First-principles data

| formula | symmetry | case | theory | calculated bandgap energy [eV] |
|---|---|---|---|---|
| InS | - | sheet | HSE06@PBE | 2.56 |
| Bi2AcLi2Ag | P-3m1 | - | DFT-HSE06 | 0.54 |
| Ti2Mn2Ir2AlGe | P-4m2 | - | DFT-PBEsol | 0.00 |
| W2S3Se | Cm | +2.4% biaxial strain in the (100) plane, other dimensions held | DFT (LDA) | 0.65 |
| NiCo3Ru2 | Pm | - | DFT-r2SCAN | 0.00 |
| SrZnBiH | P3m1 | - | DFT-HSE06 | 1.24 |
| CsSbF4 | C2 | - | rev-vdW-DF2 | 4.39 |
| Al6Si5 | R-3c | on the lattice of Al6Ge5 | HSE12 | 1.12 |
| ZrTiSnS6 | R3 | +1% biaxial strain in the (0001) plane | r²SCAN+D3(BJ) | 0.49 |
| NbTiSi4 | F222 | - | DFT-r2SCAN | 0.00 |
| Ca2CrO4 | I4/mmm | +1.5% shear strain between [110] and [001] | optPBE-vdW | 0.00 |
| RhYH6 | R-3m | uniaxial strain ε = -3% along [0001] | DFT-HSE06 | 2.00 |